Relaxed structures from a DFT study of a Ga vacancy near the interface of pseudomorphic Al0.25Ga0.75N on GaN(0001)

They can include metastable forms and reference structures, such as a clean host or a free molecule. Learned potentials proposed many of the starting structures, and made any amorphous part.

A periodic cell (Al20Ga139N160, charge +1), relaxed in r2SCAN:
319
Lattice="12.7344 0 0 0 11.0283 0 0 0 25.7721" pbc="T T T"
N 0.007 1.836 0.72
N 3.187 1.834 0.675
N 6.371 1.836 0.716
N 9.558 1.835 0.671
N 1.595 4.592 0.72
N 4.781 4.59 0.717
N 7.963 4.591 0.714
N 11.152 4.592 0.718
N 6.373 7.349 0.671
N 0.007 7.352 0.675
N 3.189 7.352 0.719
N 9.559 7.352 0.716
N 1.6 10.106 0.719
N 4.779 10.105 0.718
N 7.968 10.105 0.716
N 11.15 10.106 0.719
Ga 1.602 0.916 1.349
Ga 4.774 0.919 1.342
Ga 7.97 0.92 1.338
Ga 11.144 0.919 1.345
Ga 3.188 3.666 1.342
Ga 6.373 3.673 1.349
Ga 9.558 3.668 1.339
Ga 1.592 6.434 1.344
Ga 4.786 6.433 1.338
Ga 7.962 6.433 1.337
Ga 11.156 6.434 1.343
Ga 0.009 9.184 1.349
Ga 6.375 9.182 1.338
Ga 0.006 3.672 1.356
Ga 3.188 9.188 1.353
Ga 9.56 9.188 1.353
N 1.601 0.906 3.31
N 4.778 0.914 3.302
N 7.968 0.917 3.296
N 11.15 0.916 3.302
N 0.009 3.669 3.31
N 3.188 3.666 3.3
N 6.375 3.67 3.302
N 9.56 3.671 3.296
N 1.599 6.432 3.305
N 4.786 6.428 3.298
N 7.97 6.429 3.294
N 11.158 6.433 3.3
N 0.018 9.189 3.31
N 3.193 9.185 3.31
N 6.378 9.184 3.297
N 9.566 9.188 3.307
Ga 0.011 1.829 3.945
Ga 3.185 1.83 3.945
Ga 6.374 1.831 3.928
Ga 9.56 1.835 3.933
Ga 1.6 4.591 3.935
Ga 4.781 4.587 3.927
Ga 7.968 4.59 3.927
Ga 11.151 4.592 3.932
Ga 3.195 7.348 3.927
Ga 6.38 7.346 3.927
Ga 9.563 7.348 3.931
Ga 0.01 7.355 3.947
Ga 4.786 10.102 3.925
Ga 7.973 10.107 3.927
Ga 11.16 10.107 3.944
Ga 1.609 10.101 3.959
N 0.015 1.826 5.901
N 3.182 1.826 5.9
N 6.37 1.828 5.888
N 9.556 1.835 5.889
N 1.601 4.595 5.895
N 4.782 4.583 5.885
N 7.965 4.588 5.886
N 11.152 4.593 5.89
N 3.204 7.343 5.897
N 6.384 7.343 5.882
N 0.015 7.36 5.902
N 9.565 7.35 5.889
N 1.637 10.086 5.941
N 4.794 10.098 5.896
N 7.976 10.106 5.884
N 11.169 10.108 5.901
Ga 4.775 0.914 6.515
Ga 7.965 0.915 6.514
Ga 11.149 0.918 6.524
Ga 0.009 3.669 6.524
Ga 3.188 3.666 6.52
Ga 6.374 3.666 6.515
Ga 9.559 3.674 6.516
Ga 1.598 6.433 6.518
Ga 4.8 6.417 6.509
Ga 7.976 6.426 6.514
Ga 11.157 6.434 6.522
Ga 3.225 9.167 6.55
Ga 6.395 9.178 6.509
Ga 9.571 9.19 6.522
Ga 1.598 0.892 6.583
Ga 0.032 9.2 6.585
N 4.745 0.864 8.476
N 7.947 0.92 8.473
N 11.129 0.934 8.485
N 1.576 0.992 8.501
N 0.003 3.705 8.486
N 3.192 3.681 8.479
N 6.359 3.658 8.479
N 9.547 3.676 8.476
N 4.795 6.432 8.467
N 7.971 6.423 8.473
N 11.148 6.433 8.481
N 1.63 6.482 8.48
N 6.369 9.179 8.466
N 9.536 9.197 8.483
N 12.67 9.17 8.505
Ga 3.233 7.459 9.023
Ga 4.697 10.013 9.021
Ga 3.167 1.824 9.092
Ga 6.345 1.81 9.101
Ga 9.538 1.842 9.104
Ga 12.728 1.843 9.096
Ga 1.609 4.618 9.097
Ga 4.775 4.596 9.097
Ga 7.956 4.586 9.103
Ga 11.136 4.601 9.1
Ga 6.386 7.345 9.091
Ga 0.011 7.373 9.094
Ga 9.558 7.357 9.1
Ga 7.947 10.116 9.097
Ga 11.144 10.124 9.097
N 1.63 10.085 9.619
N 1.474 10.173 10.81
N 3.174 7.37 11.016
N 4.748 10.111 11.014
N 3.182 1.849 11.06
N 6.348 1.833 11.061
N 9.533 1.845 11.063
N 12.701 1.857 11.07
N 1.59 4.61 11.063
N 4.769 4.602 11.059
N 7.949 4.598 11.064
N 11.122 4.602 11.065
N 12.727 7.348 11.063
N 6.363 7.358 11.051
N 9.542 7.358 11.066
N 7.937 10.124 11.06
N 11.111 10.133 11.071
Ga 4.766 0.923 11.694
Ga 7.945 0.93 11.706
Ga 11.112 0.939 11.717
Ga 1.572 1.113 11.736
Ga 3.186 3.703 11.703
Ga 6.362 3.675 11.69
Ga 9.534 3.678 11.707
Ga 12.714 3.714 11.693
Ga 1.587 6.441 11.694
Ga 4.788 6.425 11.685
Ga 7.951 6.433 11.702
Ga 11.116 6.423 11.706
Ga 12.557 9.111 11.736
Ga 6.373 9.19 11.685
Ga 9.509 9.193 11.693
Ga 3.347 9.094 11.752
N 1.61 0.938 13.645
N 6.356 3.681 13.637
N 12.726 3.685 13.639
N 4.79 6.462 13.647
N 3.163 9.201 13.63
N 6.347 9.162 13.647
N 9.537 9.196 13.639
N 12.726 9.165 13.646
N 4.734 0.936 13.652
N 7.978 0.943 13.664
N 11.098 0.946 13.671
N 3.174 3.644 13.659
N 9.54 3.647 13.666
N 1.557 6.459 13.653
N 7.917 6.457 13.66
N 11.165 6.459 13.663
Al 3.186 1.846 14.273
Ga 6.359 1.846 14.284
Al 9.534 1.848 14.278
Ga 12.708 1.854 14.295
Ga 1.584 4.599 14.286
Ga 4.769 4.601 14.283
Ga 7.948 4.601 14.286
Ga 11.13 4.601 14.29
Ga 3.172 7.34 14.297
Al 12.728 7.346 14.274
Al 6.357 7.358 14.265
Ga 9.538 7.357 14.288
Ga 1.573 10.119 14.287
Ga 4.779 10.127 14.297
Ga 7.945 10.117 14.285
Ga 11.115 10.125 14.295
N 3.174 1.841 16.157
N 9.542 1.842 16.166
N 6.356 1.878 16.236
N 12.729 1.878 16.237
N 1.554 4.584 16.235
N 4.798 4.584 16.234
N 7.92 4.582 16.237
N 11.167 4.582 16.239
N 3.176 7.395 16.236
N 6.358 7.358 16.156
N 9.543 7.392 16.237
N 12.729 7.36 16.158
N 1.614 10.097 16.225
N 4.734 10.095 16.236
N 7.979 10.095 16.235
N 11.105 10.095 16.238
Ga 3.177 3.675 16.849
Al 6.36 3.681 16.844
Al 12.728 3.683 16.847
Ga 7.944 6.441 16.849
Al 3.175 9.195 16.848
Al 9.54 9.193 16.846
Ga 1.591 0.929 16.853
Ga 4.762 0.929 16.853
Ga 7.956 0.927 16.851
Ga 11.126 0.929 16.854
Ga 9.542 3.674 16.852
Ga 1.577 6.441 16.854
Ga 4.778 6.441 16.852
Ga 11.14 6.442 16.851
Ga 6.361 9.184 16.852
Ga 12.725 9.186 16.853
N 6.362 3.679 18.732
N 12.731 3.679 18.733
N 3.177 9.194 18.731
N 9.546 9.194 18.732
N 1.621 0.94 18.8
N 4.737 0.94 18.801
N 7.987 0.941 18.802
N 11.106 0.941 18.802
N 3.179 3.64 18.8
N 9.546 3.641 18.803
N 1.555 6.455 18.801
N 4.803 6.456 18.801
N 7.921 6.456 18.8
N 11.172 6.456 18.801
N 6.361 9.155 18.801
N 12.731 9.155 18.8
Al 3.179 1.841 19.413
Ga 6.363 1.848 19.415
Al 9.546 1.841 19.412
Ga 12.73 1.848 19.416
Ga 1.582 4.594 19.415
Ga 4.777 4.594 19.414
Ga 7.948 4.595 19.414
Ga 11.144 4.595 19.415
Ga 3.179 7.362 19.416
Al 6.363 7.355 19.413
Ga 9.546 7.362 19.414
Al 12.73 7.355 19.413
Ga 1.593 10.109 19.418
Ga 4.765 10.108 19.416
Ga 7.96 10.109 19.415
Ga 11.132 10.108 19.415
N 3.182 1.839 21.298
N 9.55 1.839 21.298
N 0 7.354 21.298
N 6.366 7.353 21.298
N -0.001 1.877 21.368
N 6.365 1.877 21.368
N 1.558 4.577 21.368
N 4.806 4.577 21.367
N 7.925 4.577 21.367
N 11.175 4.578 21.368
N 3.182 7.392 21.368
N 9.55 7.391 21.367
N 1.624 10.092 21.369
N 4.741 10.091 21.368
N 7.991 10.091 21.368
N 11.109 10.091 21.368
Ga 1.598 0.924 21.979
Ga 4.767 0.924 21.978
Ga 7.965 0.924 21.977
Ga 11.135 0.924 21.978
Al -0.001 3.677 21.978
Ga 3.182 3.669 21.978
Al 6.366 3.677 21.977
Ga 9.55 3.669 21.977
Ga 1.584 6.438 21.979
Ga 4.781 6.438 21.978
Ga 7.952 6.438 21.977
Ga 11.149 6.438 21.978
Ga -0.001 9.183 21.979
Al 3.183 9.191 21.979
Ga 6.366 9.183 21.978
Al 9.55 9.191 21.977
N 1.629 0.938 23.932
N 4.742 0.938 23.932
N 7.996 0.939 23.931
N 11.111 0.938 23.932
N 3.185 3.634 23.933
N 9.554 3.635 23.931
N 0.003 3.675 23.869
N 6.369 3.675 23.868
N 1.559 6.452 23.933
N 4.812 6.452 23.932
N 7.927 6.453 23.931
N 11.181 6.453 23.932
N 0.003 9.149 23.932
N 6.369 9.15 23.932
N 3.186 9.189 23.869
N 9.554 9.19 23.868
Ga 0.003 1.841 24.539
Al 3.185 1.836 24.547
Ga 6.369 1.841 24.536
Al 9.555 1.837 24.545
Ga 1.59 4.592 24.539
Ga 4.781 4.591 24.536
Ga 7.958 4.592 24.534
Ga 11.15 4.592 24.537
Al 0.003 7.352 24.548
Ga 3.186 7.356 24.538
Al 6.37 7.351 24.544
Ga 9.555 7.356 24.536
Ga 1.598 10.106 24.538
Ga 4.774 10.106 24.537
Ga 7.967 10.106 24.536
Ga 11.143 10.106 24.539

A periodic cell (Al20Ga139N160, charge +1), relaxed in r2SCAN:
319
Lattice="12.7344 0 0 0 11.0283 0 0 0 25.7721" pbc="T T T"
N 0.017 1.83 0.73
N 3.194 1.826 0.68
N 6.379 1.829 0.72
N 9.57 1.83 0.679
N 1.603 4.586 0.73
N 4.788 4.582 0.72
N 7.973 4.585 0.717
N 11.163 4.588 0.727
N 0.018 7.349 0.682
N 3.198 7.343 0.722
N 6.383 7.342 0.673
N 9.571 7.347 0.724
N 1.611 10.099 0.725
N 4.791 10.1 0.721
N 7.982 10.099 0.721
N 11.163 10.102 0.728
Ga 4.782 0.913 1.346
Ga 7.98 0.914 1.339
Ga 3.196 3.657 1.347
Ga 6.383 3.666 1.349
Ga 9.568 3.664 1.342
Ga 4.797 6.424 1.338
Ga 7.973 6.427 1.337
Ga 11.169 6.43 1.35
Ga 6.387 9.175 1.337
Ga 1.611 0.908 1.354
Ga 11.155 0.913 1.354
Ga 0.015 3.664 1.365
Ga 1.601 6.429 1.351
Ga 0.022 9.179 1.354
Ga 3.202 9.18 1.35
Ga 9.574 9.183 1.358
N 1.611 0.891 3.325
N 4.784 0.905 3.314
N 7.981 0.91 3.3
N 11.166 0.908 3.324
N 3.197 3.649 3.314
N 0.021 3.654 3.328
N 6.387 3.661 3.305
N 9.575 3.667 3.303
N 1.61 6.426 3.319
N 4.801 6.414 3.3
N 7.987 6.422 3.297
N 11.18 6.429 3.317
N 0.039 9.185 3.325
N 3.215 9.171 3.308
N 6.397 9.175 3.299
N 9.59 9.183 3.319
Ga 6.385 1.822 3.93
Ga 9.569 1.831 3.938
Ga 1.612 4.583 3.942
Ga 4.792 4.572 3.93
Ga 7.979 4.583 3.93
Ga 11.165 4.588 3.943
Ga 3.215 7.337 3.933
Ga 6.396 7.334 3.926
Ga 9.578 7.341 3.937
Ga 4.804 10.088 3.931
Ga 7.99 10.099 3.929
Ga 0.028 1.816 3.962
Ga 3.191 1.814 3.96
Ga 0.028 7.356 3.963
Ga 1.642 10.082 3.96
Ga 11.182 10.099 3.96
N 0.042 1.802 5.944
N 3.168 1.792 5.939
N 6.377 1.815 5.89
N 9.567 1.836 5.895
N 1.611 4.586 5.904
N 4.785 4.553 5.89
N 7.975 4.58 5.889
N 11.173 4.595 5.907
N 3.23 7.323 5.896
N 6.402 7.327 5.881
N 9.586 7.344 5.897
N 0.04 7.386 5.944
N 4.824 10.08 5.894
N 8.008 10.099 5.888
N 11.212 10.1 5.94
N 1.698 10.052 5.952
Ga 4.79 0.89 6.516
Ga 7.974 0.908 6.521
Ga 11.148 0.921 6.542
Ga 3.19 3.643 6.532
Ga 0.024 3.662 6.536
Ga 6.385 3.652 6.522
Ga 9.57 3.678 6.526
Ga 1.626 6.426 6.522
Ga 4.82 6.39 6.509
Ga 7.994 6.417 6.519
Ga 11.181 6.442 6.537
Ga 6.425 9.163 6.508
Ga 9.596 9.181 6.532
Ga 1.603 0.829 6.589
Ga 3.292 9.127 6.619
Ga 0.092 9.227 6.59
N 4.73 0.834 8.469
N 7.943 0.916 8.475
N 11.092 0.96 8.49
N 3.15 3.589 8.49
N 6.361 3.641 8.48
N 0.023 3.669 8.494
N 9.565 3.708 8.481
N 4.813 6.381 8.46
N 7.999 6.424 8.473
N 1.651 6.484 8.475
N 11.221 6.504 8.495
N 6.412 9.158 8.458
N 9.6 9.201 8.49
N 1.452 0.647 8.652
N 0.181 9.448 8.655
Ga 3.274 7.432 9.026
Ga 4.737 9.984 9.023
Ga 3.151 1.729 9.14
Ga 6.336 1.796 9.111
Ga 9.51 1.873 9.122
Ga 4.76 4.548 9.111
Ga 1.611 4.608 9.121
Ga 7.954 4.59 9.115
Ga 11.163 4.63 9.119
Ga 6.399 7.322 9.097
Ga 0.094 7.427 9.145
Ga 9.579 7.361 9.123
Ga 7.971 10.109 9.114
Ga 12.664 1.836 9.16
N 1.418 10.216 9.184
Ga 11.132 10.187 9.161
N 1.457 10.19 10.775
N 3.167 7.388 10.992
N 6.354 7.355 11.044
N 4.729 10.106 10.989
N 3.147 1.838 11.064
N 6.329 1.836 11.059
N 9.508 1.864 11.069
N 12.671 1.881 11.091
N 1.578 4.62 11.065
N 4.746 4.603 11.059
N 7.936 4.605 11.066
N 11.119 4.627 11.068
N 9.534 7.367 11.072
N 12.725 7.385 11.068
N 7.919 10.122 11.064
N 11.08 10.151 11.092
Ga 3.119 9.225 11.575
Ga 4.743 0.911 11.685
Ga 7.925 0.931 11.711
Ga 1.53 0.963 11.66
Ga 11.086 0.956 11.738
Ga 3.162 3.685 11.705
Ga 6.342 3.682 11.693
Ga 9.527 3.699 11.714
Ga 12.708 3.719 11.709
Ga 7.94 6.442 11.708
Ga 1.588 6.46 11.688
Ga 4.757 6.452 11.678
Ga 11.126 6.458 11.712
Ga 6.326 9.19 11.68
Ga 9.502 9.202 11.711
Ga 12.668 9.225 11.661
N 3.125 9.223 13.541
N 1.589 0.94 13.615
N 4.717 0.942 13.638
N 6.342 3.687 13.636
N 12.714 3.698 13.646
N 1.545 6.47 13.64
N 4.777 6.47 13.636
N 6.33 9.167 13.638
N 9.52 9.203 13.648
N 12.716 9.183 13.617
N 7.962 0.951 13.665
N 11.08 0.958 13.68
N 3.159 3.65 13.655
N 9.53 3.659 13.668
N 7.905 6.464 13.661
N 11.155 6.471 13.663
Al 3.157 1.844 14.248
Ga 3.159 7.384 14.249
Ga 4.733 10.116 14.249
Ga 6.337 1.848 14.279
Al 9.519 1.857 14.282
Ga 12.71 1.856 14.279
Ga 1.575 4.615 14.281
Ga 4.751 4.611 14.274
Ga 7.934 4.608 14.286
Ga 11.121 4.614 14.292
Al 6.341 7.365 14.257
Ga 9.527 7.365 14.289
Al 12.719 7.374 14.251
Ga 1.562 10.127 14.27
Ga 7.924 10.122 14.283
Ga 11.115 10.125 14.279
N 3.161 1.845 16.142
N 6.348 7.363 16.15
N 12.72 7.37 16.145
N 6.343 1.882 16.232
N 9.529 1.85 16.169
N 12.72 1.885 16.23
N 1.546 4.593 16.231
N 4.787 4.59 16.227
N 7.909 4.587 16.238
N 11.157 4.59 16.241
N 3.167 7.409 16.207
N 9.534 7.397 16.238
N 1.605 10.103 16.218
N 4.717 10.097 16.208
N 7.966 10.101 16.234
N 11.096 10.101 16.231
Ga 1.581 0.933 16.842
Ga 4.746 0.928 16.833
Ga 7.943 0.932 16.847
Ga 11.12 0.934 16.844
Ga 3.167 3.677 16.837
Al 6.347 3.686 16.838
Al 12.72 3.688 16.84
Ga 7.933 6.447 16.845
Ga 1.572 6.454 16.834
Ga 4.761 6.451 16.834
Ga 11.136 6.451 16.844
Al 3.164 9.202 16.833
Ga 6.343 9.192 16.837
Al 9.532 9.2 16.839
Ga 12.718 9.194 16.843
Ga 9.533 3.682 16.851
N 6.356 3.682 18.729
N 12.726 3.682 18.73
N 3.172 9.197 18.723
N 9.54 9.198 18.73
N 1.615 0.943 18.796
N 4.73 0.942 18.791
N 7.98 0.945 18.802
N 11.101 0.944 18.799
N 3.174 3.642 18.794
N 9.541 3.646 18.805
N 1.551 6.461 18.792
N 4.796 6.46 18.792
N 7.915 6.459 18.8
N 11.169 6.461 18.799
N 6.353 9.159 18.794
N 12.726 9.159 18.797
Al 3.175 1.843 19.405
Ga 6.355 1.85 19.407
Al 9.542 1.844 19.409
Ga 12.726 1.851 19.41
Ga 1.578 4.598 19.405
Ga 4.77 4.598 19.405
Ga 7.943 4.598 19.41
Ga 11.141 4.599 19.41
Ga 3.174 7.366 19.407
Al 6.356 7.358 19.404
Ga 9.542 7.365 19.408
Al 12.728 7.359 19.407
Ga 1.589 10.112 19.409
Ga 4.758 10.111 19.407
Ga 7.954 10.111 19.408
Ga 11.128 10.112 19.409
N 3.182 1.839 21.295
N 9.55 1.839 21.299
N 0 7.354 21.297
N 6.365 7.354 21.295
N -0.001 1.878 21.368
N 6.364 1.877 21.366
N 1.558 4.578 21.365
N 4.806 4.578 21.365
N 7.925 4.577 21.369
N 11.176 4.578 21.369
N 3.182 7.392 21.366
N 9.551 7.392 21.367
N 1.624 10.092 21.367
N 4.74 10.091 21.366
N 7.991 10.091 21.367
N 11.11 10.092 21.368
Ga 1.598 0.924 21.975
Ga 4.767 0.924 21.973
Ga 7.965 0.924 21.973
Ga 11.136 0.924 21.976
Al 0.001 3.677 21.976
Ga 3.182 3.669 21.974
Al 6.366 3.676 21.973
Ga 9.551 3.67 21.974
Ga 1.585 6.437 21.975
Ga 4.781 6.438 21.972
Ga 7.952 6.439 21.972
Ga 11.15 6.438 21.975
Ga 0 9.184 21.975
Al 3.183 9.191 21.975
Ga 6.366 9.184 21.973
Al 9.551 9.191 21.975
N 1.633 0.935 23.935
N 4.746 0.935 23.933
N 8.002 0.936 23.934
N 11.117 0.935 23.936
N 3.188 3.631 23.934
N 9.56 3.632 23.935
N 0.008 3.672 23.874
N 6.373 3.672 23.869
N 1.564 6.449 23.936
N 4.817 6.449 23.932
N 7.933 6.45 23.933
N 11.187 6.45 23.936
N 0.008 9.146 23.935
N 6.375 9.147 23.933
N 3.191 9.186 23.871
N 9.561 9.188 23.871
Ga 0.009 1.838 24.541
Al 3.19 1.833 24.547
Ga 6.374 1.837 24.534
Al 9.561 1.834 24.547
Ga 1.595 4.589 24.541
Ga 4.785 4.587 24.534
Ga 7.963 4.589 24.532
Ga 11.156 4.59 24.539
Al 0.01 7.349 24.549
Al 6.376 7.348 24.542
Ga 3.191 7.351 24.536
Ga 9.561 7.353 24.537
Ga 1.604 10.103 24.538
Ga 4.78 10.103 24.535
Ga 7.973 10.103 24.535
Ga 11.149 10.104 24.54

A periodic cell (Al20Ga139N160, charge +1), relaxed in r2SCAN:
319
Lattice="12.7344 0 0 0 11.0283 0 0 0 25.7721" pbc="T T T"
N 0.002 1.835 0.711
N 3.185 1.834 0.665
N 6.37 1.837 0.711
N 9.553 1.835 0.667
N 1.592 4.588 0.711
N 4.779 4.59 0.712
N 7.96 4.591 0.713
N 11.147 4.589 0.712
N 0.001 7.347 0.665
N 3.186 7.349 0.711
N 6.37 7.348 0.667
N 9.553 7.35 0.712
N 1.595 10.104 0.709
N 4.776 10.104 0.711
N 7.963 10.105 0.712
N 11.143 10.104 0.711
Ga 1.599 0.917 1.329
Ga 4.774 0.918 1.329
Ga 7.966 0.918 1.333
Ga 11.139 0.918 1.33
Ga 0.002 3.671 1.344
Ga 3.186 3.665 1.332
Ga 6.37 3.673 1.345
Ga 9.553 3.666 1.334
Ga 1.588 6.43 1.33
Ga 4.783 6.432 1.332
Ga 7.956 6.433 1.335
Ga 11.149 6.431 1.333
Ga 0.002 9.179 1.329
Ga 3.186 9.186 1.341
Ga 6.37 9.18 1.332
Ga 9.553 9.186 1.344
N 1.596 0.913 3.289
N 4.777 0.918 3.287
N 7.963 0.917 3.292
N 11.142 0.917 3.289
N 0.002 3.67 3.301
N 3.185 3.669 3.293
N 6.369 3.673 3.3
N 9.552 3.67 3.294
N 1.591 6.425 3.287
N 4.78 6.429 3.292
N 7.959 6.431 3.295
N 11.145 6.428 3.292
N 0.002 9.182 3.289
N 3.185 9.185 3.296
N 6.37 9.184 3.292
N 9.552 9.185 3.3
Ga 0.002 1.829 3.924
Ga 3.187 1.831 3.925
Ga 6.37 1.834 3.926
Ga 9.553 1.834 3.93
Ga 1.594 4.589 3.928
Ga 4.776 4.591 3.927
Ga 7.962 4.592 3.928
Ga 11.144 4.59 3.928
Ga 0.003 7.345 3.925
Ga 3.183 7.344 3.92
Ga 6.368 7.349 3.931
Ga 9.553 7.347 3.929
Ga 1.592 10.103 3.921
Ga 4.779 10.108 3.919
Ga 7.961 10.107 3.927
Ga 11.146 10.106 3.922
N 0.002 1.828 5.881
N 3.189 1.83 5.88
N 6.373 1.838 5.885
N 9.555 1.836 5.887
N 1.594 4.585 5.888
N 4.775 4.591 5.886
N 7.963 4.595 5.886
N 11.147 4.59 5.887
N 0.006 7.343 5.876
N 3.181 7.341 5.873
N 6.367 7.35 5.889
N 9.556 7.35 5.888
N 1.597 10.1 5.884
N 4.783 10.112 5.873
N 7.963 10.107 5.886
N 11.146 10.111 5.876
Ga 1.598 0.901 6.537
Ga 4.782 0.917 6.519
Ga 7.963 0.918 6.521
Ga 11.145 0.915 6.524
Ga 0.004 3.664 6.525
Ga 3.185 3.666 6.523
Ga 6.372 3.676 6.521
Ga 9.553 3.675 6.523
Ga 1.593 6.425 6.518
Ga 4.773 6.432 6.521
Ga 7.962 6.433 6.522
Ga 11.15 6.43 6.523
Ga 0.008 9.184 6.533
Ga 3.189 9.185 6.526
Ga 6.368 9.19 6.519
Ga 9.56 9.188 6.521
N 1.595 1.087 8.431
N 3.352 9.094 8.417
N 12.572 9.095 8.422
N 4.785 0.925 8.477
N 7.96 0.924 8.477
N 11.135 0.922 8.48
N 3.192 3.684 8.479
N 6.373 3.68 8.479
N 9.546 3.676 8.478
N 12.727 3.673 8.482
N 1.588 6.419 8.476
N 4.777 6.426 8.476
N 7.959 6.436 8.478
N 11.133 6.413 8.479
N 6.385 9.193 8.476
N 9.543 9.191 8.479
Ga 3.191 1.824 9.13
Ga 6.371 1.841 9.121
Ga 9.549 1.841 9.12
Ga 12.727 1.814 9.135
Ga 1.59 4.583 9.121
Ga 4.78 4.589 9.127
Ga 7.961 4.599 9.121
Ga 11.133 4.584 9.128
Ga 0.006 7.347 9.126
Ga 3.162 7.348 9.128
Ga 6.363 7.355 9.116
Ga 9.552 7.352 9.12
Ga 4.767 10.126 9.128
Ga 7.959 10.126 9.128
Ga 11.159 10.126 9.134
N 3.19 1.846 11.074
N 6.368 1.838 11.073
N 9.549 1.841 11.07
N 12.726 1.843 11.081
N 1.593 4.596 11.073
N 4.776 4.597 11.075
N 7.961 4.599 11.073
N 11.135 4.596 11.076
N 3.183 7.343 11.075
N 12.73 7.346 11.071
N 6.366 7.355 11.065
N 9.549 7.352 11.071
N 4.786 10.116 11.074
N 7.956 10.116 11.075
N 11.135 10.117 11.079
N 1.587 10.119 11.269
Ga 1.593 0.934 11.703
Ga 4.776 0.924 11.72
Ga 7.96 0.924 11.72
Ga 11.138 0.923 11.724
Ga 3.185 3.681 11.719
Ga 6.37 3.678 11.707
Ga 9.547 3.676 11.72
Ga 12.731 3.682 11.709
Ga 1.588 6.434 11.718
Ga 4.779 6.435 11.715
Ga 7.956 6.436 11.715
Ga 11.139 6.434 11.717
Ga 3.19 9.189 11.674
Ga 6.37 9.19 11.716
Ga 9.547 9.191 11.707
Ga 12.726 9.186 11.694
N 6.367 3.679 13.65
N 3.188 9.19 13.649
N 9.546 9.192 13.649
N 4.745 0.941 13.674
N 7.988 0.94 13.674
N 11.108 0.94 13.678
N 1.62 0.953 13.685
N 3.184 3.647 13.674
N 9.547 3.642 13.674
N 12.73 3.682 13.652
N 1.559 6.451 13.673
N 4.806 6.453 13.671
N 7.926 6.453 13.671
N 11.168 6.451 13.672
N 6.367 9.157 13.671
N 12.723 9.153 13.679
Al 3.187 1.847 14.28
Ga 6.368 1.842 14.294
Al 9.547 1.842 14.282
Ga 12.728 1.846 14.294
Ga 1.59 4.596 14.294
Ga 4.777 4.598 14.293
Ga 7.957 4.598 14.293
Ga 11.138 4.598 14.294
Ga 3.182 7.349 14.287
Al 12.73 7.348 14.277
Al 6.367 7.354 14.278
Ga 9.548 7.354 14.293
Ga 1.588 10.113 14.273
Ga 4.778 10.114 14.288
Ga 7.957 10.112 14.293
Ga 11.135 10.112 14.292
N 3.183 1.84 16.172
N 9.549 1.84 16.173
N 6.366 1.875 16.247
N 12.733 1.876 16.248
N 1.56 4.579 16.246
N 4.806 4.579 16.246
N 7.927 4.579 16.246
N 11.172 4.579 16.247
N 3.183 7.39 16.242
N 6.366 7.354 16.17
N 9.549 7.389 16.245
N 12.733 7.354 16.169
N 1.621 10.093 16.236
N 4.743 10.093 16.243
N 7.988 10.093 16.246
N 11.11 10.093 16.246
Ga 1.597 0.923 16.849
Al 6.366 3.678 16.848
Al 12.733 3.679 16.848
Ga 1.584 6.438 16.85
Ga 0 9.185 16.848
Al 3.181 9.192 16.842
Al 9.548 9.19 16.848
Ga 4.769 0.924 16.851
Ga 7.964 0.924 16.853
Ga 11.134 0.924 16.852
Ga 3.183 3.672 16.852
Ga 9.549 3.671 16.853
Ga 4.782 6.438 16.851
Ga 7.951 6.438 16.852
Ga 11.146 6.438 16.852
Ga 6.367 9.183 16.851
N -0.001 3.676 18.738
N 6.366 3.676 18.738
N 3.182 9.191 18.733
N 9.55 9.19 18.737
N 1.624 0.937 18.804
N 4.742 0.937 18.805
N 7.991 0.938 18.807
N 11.109 0.938 18.807
N 3.183 3.638 18.806
N 9.55 3.638 18.808
N 1.558 6.453 18.805
N 4.807 6.453 18.805
N 7.925 6.452 18.807
N 11.175 6.452 18.806
N 0 9.152 18.804
N 6.366 9.152 18.805
Ga 0 1.844 19.411
Al 3.183 1.838 19.409
Ga 6.367 1.845 19.412
Al 9.55 1.838 19.411
Ga 1.585 4.591 19.411
Ga 4.781 4.592 19.412
Ga 7.953 4.592 19.413
Ga 11.147 4.592 19.412
Al -0.001 7.352 19.409
Ga 3.183 7.359 19.411
Al 6.367 7.352 19.41
Ga 9.55 7.359 19.412
Ga 1.597 10.106 19.411
Ga 4.769 10.105 19.411
Ga 7.964 10.106 19.412
Ga 11.136 10.105 19.412
N 3.184 1.836 21.298
N 9.552 1.836 21.299
N 0.001 7.35 21.298
N 6.367 7.351 21.299
N 0.001 1.874 21.368
N 6.367 1.874 21.369
N 1.559 4.575 21.368
N 4.809 4.575 21.368
N 7.926 4.574 21.369
N 11.176 4.574 21.369
N 3.184 7.389 21.368
N 9.551 7.388 21.369
N 1.625 10.088 21.367
N 4.743 10.088 21.368
N 7.992 10.088 21.369
N 11.11 10.088 21.368
Ga 1.599 0.921 21.971
Ga 4.769 0.921 21.971
Ga 7.966 0.921 21.971
Ga 11.137 0.921 21.972
Al 0 3.674 21.972
Ga 3.184 3.667 21.971
Al 6.368 3.675 21.973
Ga 9.551 3.667 21.972
Ga 1.586 6.435 21.971
Ga 4.782 6.435 21.971
Ga 7.953 6.435 21.972
Ga 11.149 6.435 21.971
Ga 0 9.181 21.971
Al 3.184 9.188 21.972
Ga 6.367 9.181 21.971
Al 9.551 9.188 21.972
N 1.628 0.936 23.928
N 4.742 0.936 23.929
N 7.995 0.936 23.929
N 11.109 0.936 23.929
N 3.185 3.633 23.928
N 9.552 3.633 23.93
N 0.001 3.673 23.865
N 6.368 3.673 23.866
N 1.558 6.449 23.929
N 11.178 6.45 23.929
N 4.811 6.45 23.929
N 7.925 6.45 23.929
N 0.001 9.146 23.928
N 6.368 9.147 23.929
N 3.185 9.187 23.865
N 9.552 9.187 23.866
Ga 0.001 1.839 24.527
Al 3.185 1.834 24.536
Ga 6.369 1.839 24.528
Al 9.552 1.835 24.538
Ga 1.589 4.589 24.527
Ga 4.78 4.59 24.528
Ga 7.957 4.59 24.529
Ga 11.147 4.589 24.529
Al 0.001 7.348 24.537
Al 6.369 7.349 24.538
Ga 3.185 7.353 24.528
Ga 9.552 7.353 24.529
Ga 1.597 10.103 24.526
Ga 4.773 10.104 24.527
Ga 7.964 10.104 24.529
Ga 11.14 10.104 24.528
